- Y3AgAu2In3 in P-62m: r²SCAN ρλ along the worst axis 60.7 ×10⁻¹⁶ Ω m²
- Pt₃Bi₄ in No. 12: r2SCAN+rVV10 ρλ along the worst axis 21.9 ×10⁻¹⁶ Ω m²
- Ti2MnGe2 in P4/mbm: r²SCAN ρλ along the worst axis 18.5 ×10⁻¹⁶ Ω m², spin polarisation of the current 23 %
- La2MgFe2 in Cmmm: r²SCAN ρλ along the worst axis 29.5 ×10⁻¹⁶ Ω m², spin polarisation of the current 22 %
- LaIn₂Al in No. 123: r²SCAN ρλ along the worst axis 14.0 ×10⁻¹⁶ Ω m²
- LaCu₂Al₄ in No. 62: r²SCAN ρλ along the worst axis 35.8 ×10⁻¹⁶ Ω m²
- BaMg₃Pt₂ in No. 12: r²SCAN ρλ along the worst axis 33.3 ×10⁻¹⁶ Ω m²
- Ca₈As₅P in No. 82: r2SCAN+rVV10 ρλ along the worst axis 32.9 ×10⁻¹⁶ Ω m²